1. orthorhombic CaPtGe2 in Immm, r2SCAN-relaxed structure, a < b < c: LAK + Boltzmann transport with a constant mean free path (remark: the same calculation in r2SCAN missed its lab check; so anisotropic that a polycrystal's value can lie far from the mean) apparent carrier conc. n_Hall at 295 K (from magnitude of avg. RH) 9.45 ×10²² cm⁻³, μH/λ at 295 K (mean free path λ in nm) 0.289 cm2/V·s
2. orthorhombic La2Sn5 in Cmmm, after r2SCAN structural relaxation, unit cell with a < c < b: r²SCAN + spin-orbit coupling + Boltzmann transport with a constant mean free path (remark: the same calculation in r2SCAN missed its lab check; so anisotropic that a polycrystal's value can lie far from the mean) apparent carrier conc. n_Hall at 295 K (from magnitude of avg. RH) 1.03 ×10²² cm⁻³, μH/λ at 295 K (mean free path λ in nm) 1.97 cm2/V·s
3. hexagonal SrIn3 in P63/mmc, r2SCAN-optimized geometry: PBEsol + Boltzmann transport with a constant mean free path (remark: the same calculation in r2SCAN missed its lab check) apparent carrier conc. n_Hall at 295 K (from magnitude of avg. RH) 1.74 ×10²² cm⁻³, μH/λ at 295 K (mean free path λ in nm) 2.60 cm2/V·s
4. orthorhombic platinum digermanide in Pnnm, r²SCAN geometry, c < a < b setting: HSE06 + Boltzmann transport with a constant mean free path (remark: the same calculation in r2SCAN missed its lab check) apparent carrier conc. n_Hall at 295 K (from magnitude of avg. RH) 1.19 ×10²² cm⁻³, μH/λ at 295 K (mean free path λ in nm) 3.07 cm2/V·s
5. TaRh2 in Pnma, r2SCAN structure, axes b < a < c: LAK + Boltzmann transport with a constant mean free path (remark: the same calculation in r2SCAN missed its lab check) apparent carrier conc. n_Hall at 295 K (from magnitude of avg. RH) 0.660 ×10²² cm⁻³, μH/λ at 295 K (mean free path λ in nm) 3.87 cm2/V·s
6. Nb3Si2 in P4/mbm, r2SCAN structure: LAK + Boltzmann transport with a constant mean free path (remark: the same calculation in r2SCAN missed its lab check) apparent carrier conc. n_Hall at 295 K (from magnitude of avg. RH) 2.64 ×10²² cm⁻³, μH/λ at 295 K (mean free path λ in nm) 1.80 cm2/V·s
7. Zr3NiO in Cmcm, r2SCAN structure, axes a < c < b: r²SCAN + Boltzmann transport with a constant mean free path (remark: this method missed its lab check) apparent carrier conc. n_Hall at 295 K (from magnitude of avg. RH) 3.81 ×10²² cm⁻³, μH/λ at 295 K (mean free path λ in nm) 1.04 cm2/V·s
8. monoclinic Pd5As in C2/m, r2SCAN-relaxed structure, a < b < c: HSE06 + Boltzmann transport with a constant mean free path (remark: the same calculation in r2SCAN missed its lab check) apparent carrier conc. n_Hall at 295 K (from magnitude of avg. RH) 9.34 ×10²² cm⁻³, μH/λ at 295 K (mean free path λ in nm) 0.425 cm2/V·s